DFT results

| Crystal | Case | Method | Remark | Result |
|---|---|---|---|---|
| amorphous InGaZnO4 of low density (4.75 g/cm³) | O atom (bonded to 4 In; 2.64 Å from the defect) at an O vacancy (charge 0; the missing O was bonded to 3 In; nearest metals In at 1.9 Å, In at 2.1 Å, In at 2.4 Å, Ga at 3.3 Å and Ga at 3.6 Å) | HSE06 on r2SCAN geometries | such values missed their lab check; a learned potential made the glass | quadrupole coupling C_Q of ¹⁷O -3.74 MHz |
| amorphous gallium-zinc oxide (5:1 Ga:Zn) | O atom (bonded to 3 Ga; 3.75 Å from the defect) at interstitial H (charge +1; as a hydroxyl; nearest metals Ga at 2.5 Å, Zn at 2.6 Å, Ga at 2.8 Å, Ga at 3.4 Å and Zn at 3.5 Å) | r2SCAN | such values missed their lab check; a learned potential made the glass; includes a lasting rearrangement of the glass | quadrupole coupling C_Q of ¹⁷O 5.28 MHz; field-gradient asymmetry η 0.43 |
| amorphous indium-gallium oxide (2:1 In:Ga) | O atom (bonded to 4 In at 2.12 to 2.33 Å), quenched structure 1, no defects | LAK on r2SCAN geometries | such values missed their lab check; a learned potential made the glass; the sign means little, as η is near 1 | quadrupole coupling C_Q of ¹⁷O 1.44 MHz |
| amorphous In-Ga-Zn-O (In:Ga:Zn = 10:1:1) | O atom (bonded to 3 In; 2.89 Å from the defect) at interstitial H (charge +1; as a hydroxyl; nearest metals In at 2.5 Å, In at 2.6 Å, Zn at 2.8 Å, In at 3.1 Å and Ga at 3.3 Å) | HSE06 on r2SCAN geometries | such values missed their lab check; a learned potential made the glass | quadrupole coupling C_Q of ¹⁷O 4.70 MHz |